Calculated properties

HSE predicts that the inner-shell 3d5/2 electrons of Te atoms in AgAlTe<sub>2</sub> (I-42d) has a core-level binding energy referenced to the VBM of 569.27 eV.
r²SCAN predicts that the inner-shell 1s electrons of O atoms in AlWO<sub>4</sub> (C2/m) (reference: IrO2, in space group 136) has a core-level binding energy referenced to the VBM of 529.73 eV, a ΔBE of -0.27 eV, an initial-state contribution to the core-level shift of -1.82 eV and a final-state part of the XPS binding energy shift of 1.55 eV.
HSE predicts that the inner-shell 1s electrons of O atoms in pyrochlore AgSbO<sub>3</sub> has a core-level binding energy referenced to the VBM of 527.32 eV.
HSE gives the inner-shell 3d5/2 electrons of Cd atoms in zinc-blende CdS (F-43m) a core-level binding energy referenced to the VBM of 401.42 eV.
HSE gives the inner-shell 2p3/2 electrons of Si atoms in CuSiO<sub>3</sub> (Pmma) a core-level binding energy referenced to the VBM of 99.70 eV.
r²SCAN gives the inner-shell 2p electrons of P atoms in BaFe<sub>2</sub>(PO<sub>4</sub>)<sub>2</sub> (P1) (reference: CoP, in space group 62) a core-level binding energy referenced to the VBM of 133.46 eV, a ΔBE of 3.96 eV, an initial-state contribution to the core-level shift of 1.51 eV and a final-state part of the XPS binding energy shift of 2.45 eV.
r²SCAN predicts that the inner-shell 2p electrons of Zn atoms in Cu<sub>2</sub>ZnSnS<sub>4</sub> (I-4) (reference: zinc, in space group 194) has a core-level binding energy referenced to the VBM of 1021.93 eV, a ΔBE of 0.13 eV, an initial-state contribution to the core-level shift of -0.83 eV and a final-state part of the XPS binding energy shift of 0.96 eV.
r²SCAN predicts that the O 1s core level of β-Y2Si2O7 (C2/m) (reference: IrO2, in space group 136) has a core-level binding energy referenced to the VBM of 528.61 eV, a ΔBE of -1.39 eV, an initial-state contribution to the core-level shift of -3.97 eV and a final-state part of the XPS binding energy shift of 2.58 eV.
HSE predicts that the inner-shell 2p3/2 electrons of Mg atoms in pseudobrookite-type MgTi<sub>2</sub>O<sub>5</sub> has a core-level binding energy referenced to the VBM of 46.41 eV.
r²SCAN gives the Ca 2p core level of CaMoO4 (C2/m) (reference: calcium, in space group 225) a core-level binding energy referenced to the VBM of 343.89 eV, a ΔBE of -2.31 eV, an initial-state contribution to the core-level shift of -5.31 eV and a final-state part of the XPS binding energy shift of 3.00 eV.
HSE gives the inner-shell 1s electrons of O atoms in Bi<sub>2</sub>Si<sub>3</sub>O<sub>9</sub> (P6<sub>3</sub>/m) a core-level binding energy referenced to the VBM of 527.90 eV.
r²SCAN predicts that the inner-shell 3d electrons of Mo atoms in La<sub>2</sub>MoO<sub>6</sub> (I4<sub>1</sub>/acd) (reference: molybdenum, in space group 229) has a core-level binding energy referenced to the VBM of 230.32 eV, a ΔBE of 2.42 eV, an initial-state contribution to the core-level shift of 0.68 eV and a final-state part of the XPS binding energy shift of 1.74 eV.